## BaCu2Te2 (space group Pnma), (010) surface, 6.6 Å film
HSE06 results
calculated energy band gap: 1.71 eV

## Al2V2O7 (space group C2/c), (001) surface, 4.8 Å film
GW (G0W0 from r2SCAN) results
calculated energy band gap: 3.25 eV

## (100) monoclinic GaInAuCa surface (space group C2/m, No. 12), 5.2 Å thin film
HISS results
calculated energy band gap: 0.00 eV

## monoclinic ordered In1.5Ga0.5Te5 (space group Cm, No. 8)
TPSSh results
calculated energy band gap: 1.36 eV

## NbW4Mo2 (space group Fmm2)
HISS results
calculated energy band gap: 0.00 eV

## (100) orthorhombic VTi2O6 surface (space group Pnnm, No. 58), 9.3 Å thin film
HSE06 results
remark: doubtful: the run may have ended in a false, metastable or unconverged electronic or spin state
calculated energy band gap: 1.90 eV

## Pb4SSe3 (space group C2/m), (010) surface, 4.3 Å film
HISS results
calculated energy band gap: 2.38 eV

## cubic Ga2Hf6N (space group Fm-3m, No. 225)
SCAN results
calculated energy band gap: 0.00 eV

## (110) cubic IrSc2Mg surface (space group Fm-3m, No. 225), 9.4 Å thin film
HSE06 results
calculated energy band gap: 0.00 eV

## (110) tetragonal Ga5Co4Mn surface (space group P4/mmm, No. 123), 7.9 Å thin film
PBEsol results
calculated energy band gap: 0.00 eV

## (110) cubic AlAg2Y surface (space group Fm-3m, No. 225), 4.8 Å thin film
HSE06 results
calculated energy band gap: 0.00 eV

## Ca3In3Sn2 (space group Cmcm), (001) surface, 16.3 Å film
r²SCAN results
calculated energy band gap: 0.00 eV